{"formula": "hydroxylated α-cristobalite SiO2(101) with 4.9 single silanols per nm²", "case": "reaction O-AlMe(OiPr)* + O3 → O-Al(OiPr)(OOOMe)* (oxidant's insertion; following O-H* + AlMe2(OiPr) → O-AlMe(OiPr)* + CH4; the grafted Al is bonded to one O and one OH of the surface), surface cell area 1.63 nm²", "xc": "r2SCAN+rVV10", "new Al-O bond length in the product [Å]": 1.79, "new C-O bond length in the product [Å]": 1.42}
{"formula": "amorphous Al2O3 with 7.2 OH per nm²", "case": "reaction OH* + PhPO3H2 → C6H6O3P* + H2O (PhPO3H2 = phenylphosphonic acid), 1.11 nm² cell", "xc": "r2SCAN+rVV10", "remark": "one patch of a glass that a learned potential made; the slab has a lower form", "newly formed Al-O bond length in the product [Å]": 1.80}
{"formula": "amorphous InGaZnO4 with 6.9 OH per nm²", "case": "reaction O-H* + O-AlCl2* → (O)2AlCl* + HCl (later ligand exchange; following O-H* + AlCl3 → O-AlCl2* + HCl; the grafted Al is bonded to one O and one OH of the surface), 1.16 nm² cell", "xc": "r2SCAN+rVV10", "remark": "may be largely strain; one patch of a glass that a learned potential made; other bonds change too", "new Al-O bond length in the product [Å]": 1.80}
{"formula": "hydroxylated anatase TiO2(001) surface with a terminal OH density of 4.7 nm⁻²", "case": "reaction O-H* + AlMe3 → O-AlMe2* + CH4 (first ligand exchange), surface cell area 1.28 nm²", "xc": "r2SCAN+rVV10", "remark": "other bonds change too", "new Al-O bond length in the product [Å]": 1.86}
{"formula": "Cu2O(100) model of the Cu native oxide, with 5.6 bridging OH sites per nm²", "case": "reaction O-H* + AlMe3 → O-AlMe2* + CH4 (AlMe3 = trimethylaluminium), 1.43 nm² surface unit cell", "xc": "r2SCAN+rVV10", "newly formed Al-O bond length in the product [Å]": 1.71}